Simulation summary

At the DFT (PBEsol) level, a Liᵢ⁰ center in orthorhombic GeTiO₄ [Cmmm, No. 65] (24-atom supercell) shows a largest displacement magnitude among host-lattice atoms of 0.166 Å.
At the DFT (PBEsol) level, a Nᵢ⁰ center in CrB-type CaSi (32-atom supercell) shows a largest displacement magnitude among host-lattice atoms of 0.230 Å.
At the r2SCAN meta-GGA level, an Alᵢ⁰ center in dhcp Al [P6₃/mmc, No. 194] (36-atom supercell) shows a largest displacement magnitude among host-lattice atoms of 1.130 Å.
According to r2SCAN meta-GGA, a Hᵢ⁰ center in hexagonal HfN [P6₃/mmc, No. 194] (36-atom supercell) has a largest displacement magnitude among host-lattice atoms of 0.053 Å.
According to DFT (PBE), an Oᵢ⁰ center in orthorhombic Mg₁₄HfSn [Amm2, No. 38] (32-atom supercell) has a largest displacement magnitude among host-lattice atoms of 0.099 Å.
According to r2SCAN meta-GGA, an Oᵢ⁰ center in WC-type NbN (36-atom supercell) has a largest displacement magnitude among host-lattice atoms of 0.147 Å.
At the rev-vdW-DF2 level, a Nᵢ⁰ center in 2H-NbS₂ (24-atom supercell) shows a largest displacement magnitude among host-lattice atoms of 0.750 Å.
At the DFT (PBE) level, a neutral O interstitial in rutile SnO2 [P42/mnm] (24-atom cell) shows a largest displacement magnitude among host-lattice atoms of 0.731 Å.
According to r2SCAN meta-GGA, a neutral O vacancy (site 1 of 4) in Y2TaNbO8 [C2] (24-atom cell) has a largest displacement magnitude among host-lattice atoms of 0.100 Å.
According to r2SCAN meta-GGA, a neutral O interstitial in YScTa2O8 [P2] (24-atom cell) has a largest displacement magnitude among host-lattice atoms of 0.947 Å.
At the r2SCAN meta-GGA level, a V_O⁰ center (next to 1 Si) in cubic Mg₄SnSiO₈ [F-43m, No. 216] (28-atom supercell) shows a largest displacement magnitude among host-lattice atoms of 0.103 Å.
According to r2SCAN meta-GGA, an Oᵢ⁰ center in MoSi2-type Hf₂Cu [I4/mmm, No. 139] (27-atom supercell) has a largest displacement magnitude among host-lattice atoms of 0.107 Å.
According to PBE+D3(BJ), a neutral S interstitial in InS [P-6m2] (32-atom cell) has a largest displacement magnitude among host-lattice atoms of 1.160 Å.
According to DFT (PBE), an Oᵢ⁰ center in zinc blende ZnTe (32-atom supercell) has a largest displacement magnitude among host-lattice atoms of 0.509 Å.
According to r2SCAN+D3(BJ), a neutral H interstitial in trigonal Se [P3121] (27-atom cell) has a largest displacement magnitude among host-lattice atoms of 0.302 Å.
According to DFT (PBEsol), a Rbᵢ⁰ center in NaCl-type RbBr (32-atom supercell) has a largest displacement magnitude among host-lattice atoms of 0.497 Å.
According to r2SCAN meta-GGA, a Naᵢ⁰ center in ferroelectric NaNO₂ (32-atom supercell) has a largest displacement magnitude among host-lattice atoms of 0.386 Å.
According to DFT (PBE), a neutral Zr interstitial in ZrPtSi [Pnma] (24-atom cell) has a largest displacement magnitude among host-lattice atoms of 0.885 Å.
At the PBE+D3(BJ) level, a Liᵢ⁰ center in hexagonal WTaS₂Se₂ [P-6m2, No. 187] (24-atom supercell) shows a largest displacement magnitude among host-lattice atoms of 0.082 Å.
At the PBE+D3(BJ) level, a neutral Cu interstitial in 1T-HfSe2 [P-3m1] (27-atom cell) shows a largest displacement magnitude among host-lattice atoms of 0.032 Å.
At the DFT (PBEsol) level, a Ruᵢ⁰ center in tetragonal RuAl₂ [P4/mmm, No. 123] (24-atom supercell) shows a largest displacement magnitude among host-lattice atoms of 0.047 Å.
At the DFT (PBE) level, a Hᵢ⁰ center in orthorhombic PtSi [Pnma, No. 62] (32-atom supercell) shows a largest displacement magnitude among host-lattice atoms of 0.203 Å.
According to DFT (PBEsol), a Nᵢ⁰ center in beta-tin Si (32-atom supercell) has a largest displacement magnitude among host-lattice atoms of 0.419 Å.
At the DFT (PBE) level, a Cᵢ⁰ center in trigonal TaSiC₂ [P3m1, No. 156] (36-atom supercell) shows a largest displacement magnitude among host-lattice atoms of 0.338 Å.
At the DFT (PBE) level, an Oᵢ⁰ center in tetragonal AlN [I4/mmm, No. 139] (-2% biaxial strain in the (001) plane, 32-atom supercell) shows a largest displacement magnitude among host-lattice atoms of 0.619 Å.
At the DFT (PBE) level, a Cuᵢ⁰ center in rhombohedral SnGeSi₈ [R3m, No. 160] (30-atom supercell) shows a largest displacement magnitude among host-lattice atoms of 0.051 Å.
At the DFT (PBEsol) level, a Fᵢ⁰ center in ZnGeO₃ ilmenite (40-atom supercell) shows a largest displacement magnitude among host-lattice atoms of 0.255 Å.
At the r2SCAN meta-GGA level, a Biᵢ⁰ center in C15 CsBi₂ (24-atom supercell) shows a largest displacement magnitude among host-lattice atoms of 0.902 Å.
At the PBE+D3(BJ) level, a Cuᵢ⁰ center in trigonal Nb₃Cl₈ [P-3m1, No. 164] (44-atom supercell) shows a largest displacement magnitude among host-lattice atoms of 0.072 Å.
According to r2SCAN meta-GGA, a neutral Si vacancy in NbSi2 [P3212] (27-atom cell) has a largest displacement magnitude among host-lattice atoms of 0.101 Å.
According to DFT (PBEsol), a V_Si⁰ center (next to 2 C) in monoclinic Si₃CGe₂ [Cm, No. 8] (30-atom supercell) has a largest displacement magnitude among host-lattice atoms of 0.576 Å.
At the DFT (PBEsol) level, an Inᵢ⁰ center in trigonal Ag₂In₃ [P-3m1, No. 164] (30-atom supercell) (remark: doubtful: the cells may differ in a second way, such as a distortion that only some of them made, so their differences needn't come from the stated change) shows a largest displacement magnitude among host-lattice atoms of 1.837 Å.